Crystal	Symmetry	System	Method	N(E) within ~0.4 eV of EF [states/eV per atom]
tetragonal Pt₂YLa₂	P4/mbm, No. 127	neutral Y vacancy, supercell of 30 atoms	r2SCAN	0.859